PBEsol (partly with r2SCAN force constants) + T-matrix and Boltzmann transport gives Ru substituting for C (Ru_C) in β-SiC (uncharged defects at 1E20/cm3, 300 K, relaxation-time approx.) (remark: the same calculation in r2SCAN missed its lab check; may not be converged in the phonon mesh; from a small supercell, whose images affect the defect strongly) a phonon frequency at 50% thermal conductivity accumulation of 4.5 THz and a mean free path below which phonons carry 50% of the heat of 220 nm.